monoclinic SnGeSi6 (space group Pm, No. 6) | DFT (r2SCAN) | calculated density: 3.391 g/cm3 | average nearest-neighbor distance ⟨dNN⟩: 2.384 Å | cell length a: 6.531 Å | cell parameter along the b axis: 3.948 Å | unit cell dimension c: 6.835 Å | β (conventional cell): 90.07 deg